DFT results

compound, system, method, remark, ¹⁷O quadrupolar coupling constant C_Q [MHz]
low-density amorphous InGaZnO₄ (5.24 g/cm³), "O atom (bonded to 2 In and 2 Zn; 3.67 Å from the defect) (the lower in coupling of 2 such) at interstitial H (charge +1; as a hydroxyl; nearest metals Zn at 2.5 Å, Zn at 2.5 Å, In at 2.8 Å, In at 2.8 Å and Ga at 2.9 Å)", HSE06 on r2SCAN geometries, such values missed their lab check; a learned potential made the glass; includes a lasting rearrangement of the glass, 1.01